a-InGaZnO4 (cooling rate 270 K/ps), O atom (bonded to 2 Ga and 1 Zn; 3.11 Å from the defect) at an O vacancy (charge 0; the missing O was bonded to 2 Ga and 1 Zn; nearest metals Zn at 1.6 Å, Ga at 1.8 Å, Ga at 1.8 Å, Zn at 3.2 Å and In at 3.4 Å)
functional: r2SCAN meta-GGA
remark: such values missed their lab check; a learned potential made the glass
nuclear quadrupole coupling constant C_Q of ¹⁷O: 4.74 MHz
EFG tensor asymmetry: 0.77